Formula, Symmetry, Case, Theory, Remark, E_form [eV/atom], measured
N3NbTa2, P-6m2, -, DFT-PBE, -, -1.1, -
MgO7Zn6, C2/m, -, MACE-MPA-0 (machine-learned potential), -, -1.6, -
NiSb9Zr5, P4/n, -, DFT-PBE, -, -0.6, -
WSSe, -, sheet, DFT-PBEsol, -, -0.7, -
cubic Laves phase Co2Nb, -, -, DFT-PBE, -, -0.2, formation enthalpy -13.7 kcal/mol (298 K)
AsPdRe, P-62m, -, MACE-MPA-0 (machine-learned potential), doubtful: it relaxed to a cell whose proportions differ from the given one's by over 8%, 0.3, -
Ge7Sn, Cm, -, DFT-PBEsol, -, 0.0, -
Mg4Ni5Ga6, R3m, -, DFT-PBE, -, -0.2, -
AgLaTe2, R-3m, -, SevenNet-0 (machine-learned potential), -, -1.0, -
iron vanadate (FeVO4), F222, -, DFT-r2SCAN, doubtful: it includes the strain energy of another functional's geometry, -2.1, FeVO4 (P-1): formation enthalpy -277.72 kcal/mol (298 K)
GeHgTe2, R-3m, -, DFT-PBEsol, -, -0.1, -
Mn2CuCoGe2, P-6m2, -, MACE-MPA-0 (machine-learned potential), -, -0.1, -
RuRh2Ni3Al6, Pmm2, -, AM05, -, -0.8, -
Ge3Si11, R3m, -, SevenNet-l3i5 (machine-learned potential), -, 0.0, -
GeHf2N4, P21/m, -, AM05, doubtful: it includes the strain energy of another functional's geometry, -1.2, -
NbO4Ti, Cmmm, -, DFT-r2SCAN, doubtful: it includes the strain energy of another functional's geometry, -3.1, -
Al3B2GaP6, Cm, -, DFT-PBE, -, -0.3, -
CN4SiTa4Zr4, C222, -, MACE-MPA-0 (machine-learned potential), -, -0.8, -
Fe11MoTb, Imm2, -, DFT-PBE, -, 0.0, -
niobium nitride (NbN), P63mc, -, DFT-PBE, doubtful: it includes the strain energy of another functional's geometry, -1.0, NbN (phase not stated): formation enthalpy -56.2 kcal/mol (298 K)
HgS2Zn, P3m1, -, DFT (LDA), -, -0.5, -
Al3O6Y, R3, -, DFT-r2SCAN, doubtful: it includes the strain energy of another functional's geometry, -3.4, -
LiBiHf2O6, R3, -, DFT-PBEsol, -, -2.8, -
AsCuGe, F-43m, -, DFT-r2SCAN, -, 0.2, -
CGeSi2, R3m, -, rSCAN, doubtful: it includes the strain energy of another functional's geometry, 0.4, -
potassium sodium niobate (KNaNb2O6), R3, -, SevenNet-0 (machine-learned potential), -, -2.4, -
CdSe2Zn, P-4m2, -, DFT-PBEsol, -, -0.6, -
KBe2BO3F2, R32, started as C2, PBE+D3, -, -2.9, -
KO9V4, Pmn21, -, PBE+U, -, -2.4, -
PZT 50/50 (Pb2ZrTiO6), I4mm, -, MACE-MPA-0+D3(BJ) (machine-learned potential), -, -2.6, -
SrNbO3, I4/mcm, -, DFT-PBEsol, -, -3.0, -
LiNiSSe, P3m1, -, DFT-PBEsol, -, -0.6, -